Calculated properties

r2SCAN-D4/SMD//B3LYP-D4 with no outer waters run on the aqueous conversion of [TaO(C6H5O7)(OH)2]²⁻ (distorted octahedral, singlet, ligand bound by 1 alcohol O and 2 carboxyl O, protonated at carboxyl O) to [Ta(C6H4O7)(OH)3(H2O)]²⁻ (pentagonal bipyramidal, singlet, ligand bound by 1 alcohol O and 2 carboxyl O), balanced by liquid water; ligand, in any protonation state: citrate (remark: not checked against measurements) finished: ΔG°(25 °C) = 22.8 kJ/mol
LC-ωPBE-D3(BJ)/SMD//B3LYP-D4 with no outer waters run on aqueous conversion of [Co(H3SiO4)(OH)(H2O)4]⁺ (octahedral, singlet, ligand bound by 1 O, protonated at O ×3) to [Co(H3SiO4)(OH)(H2O)4]⁺ (octahedral, quintet, ligand bound by 1 O, protonated at O ×3), ligand, in any protonation state: silicate (remark: not checked against measurements) finished: ΔG°(25 °C) = 4.5 kJ/mol
PBE0-D3(BJ)/SMD//B3LYP-D4 with no outer waters run on aqueous conversion of [Cu(C6H15NO3)(H2O)]²⁺ (trigonal bipyramidal, doublet, ligand bound by 3 alcohol OH and 1 amine N, protonated at coordinated alcohol O ×3) to [Cu(C6H15NO3)(H2O)2]²⁺ (octahedral, doublet, ligand bound by 3 alcohol OH and 1 amine N, protonated at coordinated alcohol O ×3), balanced by liquid water; ligand, in any protonation state: triethanolamine (remark: not checked against measurements; a structure keeps a stray imaginary mode) finished: ΔG°(25 °C) = 4.2 kJ/mol
ωB97M-V/SMD//B3LYP-D4 with no outer waters run on the aqueous conversion of [VO(C6H5O2)2(H2O)2]⁺ (distorted octahedral, singlet, ligand bound by 2 phenolic O and 1 phenolic OH, protonated at coordinated phenolic O and phenolic O) to [VO(C6H5O2)(C6H6O2)(OH)(H2O)2]⁺ (octahedral, singlet, ligand bound by 1 phenolic O and 1 phenolic OH, protonated at coordinated phenolic O and phenolic O ×2), balanced by liquid water; ligand, in any protonation state: catecholate (remark: not checked against measurements) finished: ΔG°(25 °C) = 25.1 kJ/mol
ωB97M-V/SMD//B3LYP-D4 with no outer waters run on aqueous conversion of [Co(C7H3NO4)(H2O)3] (distorted octahedral, quartet, ligand bound by 2 carboxyl O and 1 ring N) to [Co(C7H3NO4)(H2O)4] (octahedral, quartet, ligand bound by 1 carboxyl O and 1 ring N), balanced by liquid water; ligand, in any protonation state: dipicolinate (remark: not checked against measurements) finished: ΔG°(25 °C) = 16.5 kJ/mol
ωB97M-V/SMD//B3LYP-D4 with no outer waters run on the aqueous conversion of [Hf(C4H4O5)(H2O)5]²⁺ (dodecahedral, singlet, ligand bound by 1 alcohol O and 2 carboxyl O, protonated at carboxyl O) to [Hf(C4H4O5)(H2O)6]²⁺ (dodecahedral, singlet, ligand bound by 1 alcohol O and 1 carboxyl O, protonated at carboxyl O), balanced by liquid water; ligand, in any protonation state: L-malate (remark: not checked against measurements) finished: ΔG°(25 °C) = 5.8 kJ/mol
ωB97M-V/SMD//B3LYP-D4 with 12 explicit outer waters and a learned potential's vibrations run on aqueous conversion of [Ce(NO2)(H2O)7]²⁺ (capped square antiprismatic, doublet, ligand bound by 2 O) to [Ce(NO2)(H2O)7]²⁺ (square antiprismatic, doublet, ligand bound by 1 O), ligand, in any protonation state: nitrite (remark: not checked against measurements; unsure by about 10 kJ/mol) finished: ΔG°(25 °C) = 17.0 kJ/mol
r2SCAN-D4/SMD//B3LYP-D4 with no outer waters run on aqueous conversion of [La(C2O4)2(H2O)4]⁻ (dodecahedral, singlet, ligand bound by 4 carboxyl O) to [La(C2O4)2(H2O)3]⁻ (pentagonal bipyramidal, singlet, ligand bound by 4 carboxyl O), balanced by liquid water; ligand, in any protonation state: oxalate (remark: not checked against measurements) finished: ΔG°(25 °C) = 4.5 kJ/mol